Computed values

Calculations on a substrate-free ZrO2 film with a thickness of 6 cation layers, cut parallel to the (001) plane of the polar Pca21 crystal (polar axis c, with 1 × (O added as a peroxide) on each face per 27 Å² cell, faces named by its polarization as cut) with PBEsol on r2SCAN+rVV10 geometries (remark: not checked against measurements) yield a parent bulk phase energy with the monoclinic (P21/c) bulk set to zero of 52.3 meV per cation.